crystal & space group & method & result \\
\hline
LaLuO2Te & I4mm & DFT-PBEsol & Voigt–Reuss–Hill shear modulus 31.06 GPa; Hill Young's modulus EH 82.66 GPa; stiffness matrix element C11 174.7 GPa; stiffness matrix element C12 45.54 GPa; stiffness matrix element C13 44.32 GPa; stiffness matrix element C33 124.0 GPa \\
RbEuS2 & R-3m & HISS & DOS near EF (about ±0.4 eV) 0.000 states/eV per atom; maximum spin magnetic moment on a single atom 6.064 μB \\